Computed values

crystal	symmetry	case	method	remark	result
Hf5Si3N	P6_3/mcm, hexagonal	O_i	r2SCAN meta-GGA	with one N atom pushed out of its site, with the framework broken	binding energy for single-O insertion 2.78 eV
Sr6MgHf(BO3)6	R-3, rhombohedral	O_i	r2SCAN meta-GGA	-	binding energy for single-O insertion -1.15 eV; ΔV on adding one O atom 13.6 Å^3; M_tot(host cell + one O atom) − M_tot(host cell) 0.00 μ_B
Hf6N5	C2/m, monoclinic	O_i	r2SCAN meta-GGA	-	binding energy for single-O insertion 4.57 eV; ΔV on adding one O atom 1.3 Å^3; M_tot(host cell + one O atom) − M_tot(host cell) 0.00 μ_B
MgB7	Imma, orthorhombic	O_i	r2SCAN meta-GGA	-	binding energy for single-O insertion 3.99 eV; ΔV on adding one O atom 8.3 Å^3; M_tot(host cell + one O atom) − M_tot(host cell) 0.00 μ_B
Li5Sr2Pd5	Pmmm, orthorhombic	O_i	r2SCAN meta-GGA	-	binding energy for single-O insertion 5.20 eV; ΔV on adding one O atom 4.2 Å^3; M_tot(host cell + one O atom) − M_tot(host cell) 0.00 μ_B
ZrNbC2	R-3m, rhombohedral	O_i	r2SCAN meta-GGA	-	binding energy for single-O insertion -0.60 eV; ΔV on adding one O atom 10.0 Å^3; M_tot(host cell + one O atom) − M_tot(host cell) 0.00 μ_B
TaV3C	Pnma, orthorhombic	O_i	r2SCAN meta-GGA	-	binding energy for single-O insertion 3.68 eV; ΔV on adding one O atom 5.2 Å^3; M_tot(host cell + one O atom) − M_tot(host cell) 0.00 μ_B
Hf3Zn3N	Fd-3m, cubic	O_i	r2SCAN meta-GGA	-	binding energy for single-O insertion 5.04 eV; ΔV on adding one O atom 0.8 Å^3; M_tot(host cell + one O atom) − M_tot(host cell) 0.62 μ_B
ZrGeSb	P4/nmm, tetragonal	O_i	r2SCAN meta-GGA	-	binding energy for single-O insertion 1.76 eV; ΔV on adding one O atom 12.6 Å^3; M_tot(host cell + one O atom) − M_tot(host cell) 0.00 μ_B
AgIn3P2Te2	P-4m2	interstitial O	r2SCAN meta-GGA	-	binding energy for single-O insertion 1.69 eV; ΔV on adding one O atom 15.2 Å^3; M_tot(host cell + one O atom) − M_tot(host cell) 0.00 μ_B
ZrMoN	P4/nmm, tetragonal	O_i	r2SCAN meta-GGA	-	binding energy for single-O insertion 1.82 eV; ΔV on adding one O atom 5.5 Å^3; M_tot(host cell + one O atom) − M_tot(host cell) 0.00 μ_B
orthorhombic perovskite TbFeO3	-	O_i	r2SCAN+U	4f moments left out	binding energy for single-O insertion -1.65 eV; ΔV on adding one O atom 10.6 Å^3; M_tot(host cell + one O atom) − M_tot(host cell) 0.00 μ_B; magnitude of the volume change on inserting one O atom 10.63 Å^3
Cu3Si	P6_3/mmc, hexagonal	O_i	r2SCAN meta-GGA	-	binding energy for single-O insertion 0.85 eV; ΔV on adding one O atom 12.4 Å^3; M_tot(host cell + one O atom) − M_tot(host cell) 0.00 μ_B
alpha-B2O3	-	O_i	r2SCAN meta-GGA	-	binding energy for single-O insertion -2.36 eV; ΔV on adding one O atom 19.3 Å^3; M_tot(host cell + one O atom) − M_tot(host cell) 0.00 μ_B
Ti2InN MAX phase	-	O_i	r2SCAN meta-GGA	with a doubt in its output	binding energy for single-O insertion 2.85 eV
YTa2N4	Cmcm	interstitial O	r2SCAN meta-GGA	-	binding energy for single-O insertion 0.78 eV; ΔV on adding one O atom 10.7 Å^3; M_tot(host cell + one O atom) − M_tot(host cell) 0.00 μ_B